Calculated properties

crystal, space group, functional, remark, result
MgCu3, Pmmn, DFT-LDA, doubtful: it includes the strain energy of another functional's geometry, enthalpy of formation 0.0 eV/atom
Ni8Zn, "I4/mmm, No. 139", HISS, doubtful: the cell isn't fully relaxed, V/N 12 Å^3/atom
MgAg2TiSe4, "I-4, No. 82", DFT (PBEsol), -, enthalpy of formation -0.7 eV/atom
MgCdZn2O4, "R3m, No. 160", r2SCAN meta-GGA, -, enthalpy of formation -1.8 eV/atom